Simulation summary

At the HSE06 with spin–orbit coupling level, mobile electrons in monoclinic Cu<sub>2</sub>B<sub>2</sub>Se<sub>3</sub>S (C2) shows a S (900 K, doping 1e+18 cm⁻³) of -576 uV/K, a S (900 K, doping 1e+19 cm⁻³) of -381 uV/K, a S (900 K, doping 1e+20 cm⁻³) of -211 uV/K and a S (900 K, doping 1e+21 cm⁻³) of -92 uV/K.